First-principles data

| Compound | Case | Method | Remark | Kinetic energy associated with the fragment's normal velocity at 119.05 fs [eV] | Kinetic energy associated with the fragment's normal velocity at 146.44 fs [eV] | Kinetic energy associated with the fragment's normal velocity at 177.94 fs [eV] | Kinetic energy associated with the fragment's normal velocity at 209.44 fs [eV] | Kinetic energy associated with the fragment's normal velocity at 237.94 fs [eV] | Kinetic energy associated with the fragment's normal velocity at 267.94 fs [eV] |
|---|---|---|---|---|---|---|---|---|---|
| hydroxylated monoclinic HfO2(001), with 7.6 bridging OH per nm², then modified (OH replaced by Cl: 1.9 per nm²) | recoil ejection of HfCl from the surface, kick along the outward normal to the group HfCl as a whole, which has 5 Hf-O bonds to the surface and whose Hf lies 2.25 Å below the highest atom, 1.06 nm² cell at 0 K, one trajectory after a recoil of 20.37 eV, the departing fragment being the kicked atoms with any ligands that hung on them, less any that have broken away | r2SCAN molecular dynamics | may be off, as the trajectory didn't conserve energy well | 4.32 | 2.93 | 2.79 | 3.14 | 3.24 | 2.88 |